DFT results

## Fe₅B₂P [I4/mcm], +1.5% (001) biaxial strain
PBEsol results
lattice constant a: 5.471 Å
lattice constant c: 10.04 Å
density: 7.331 g/cm³
mean distance to the nearest neighbour: 2.091 Å
shortest distance from Fe to its first shell of neighbours: 2.129 Å
longest distance from Fe to its first shell of neighbours: 2.621 Å
experiment: unstrained Fe5B2P (Cr5B3 type, I4/mcm): a = 5.482, c = 10.332 Å (X-ray diffraction)

## SiGe [I4̄m2]
PBEsol results
lattice constant a: 3.932 Å
lattice constant c: 16.65 Å
density: 3.898 g/cm³
mean distance to the nearest neighbour: 2.396 Å
shortest distance from Si to another atom: 2.374 Å

## Fe₇Pd [Cmmm], uniaxially strained by -1% along [100]
PBE results
lattice constant a: 2.877 Å
lattice constant b: 4.178 Å
lattice constant c: 16.30 Å
density: 8.430 g/cm³
mean distance to the nearest neighbour: 2.458 Å
shortest distance from Pd to its first shell of neighbours: 2.536 Å

## Ta₂NbMoSe₈ [Imm2], +2.4% (010) biaxial strain
PBE+D3(BJ) results
lattice constant a: 3.471 Å
lattice constant b: 24.98 Å
lattice constant c: 6.014 Å
density: 7.529 g/cm³
mean distance to the nearest neighbour: 2.587 Å
shortest distance from Mo to its first shell of neighbours: 2.560 Å